DFT results

Compound & Symmetry & Case & Method & Remark & Harmonic mean of the directional hole effective masses [m_0] \\
\hline
orthorhombic Sn₇ZnO₈ & Pmm2 & -1.5% (001) biaxial strain, out-of-plane dimension fixed & LDA & - & 1.465 \\
cubic La₂ScAlO₆ & Fm-3m & - & r²SCAN & doubtful & 1.015 \\
orthorhombic Ba₂ZrTiO₆ & Amm2 & - & PBEsol & doubtful & 1.323 \\
rhombohedral Sc₂In₂AlN₅ & R3m & - & r2SCAN+rVV10 & - & 0.577 \\